{"compound": "cubic Mn4N (tetramanganese nitride)", "space_group": "Pm-3m, cubic", "system": "uniaxial strain ε = +1.6% along [111]", "method": "PBEsol+DMFT", "largest paramagnetic-state d-shell local moment at long times [μ_B]": 3.084, "largest equal-time local magnetic moment of any d shell [μ_B]": 3.405}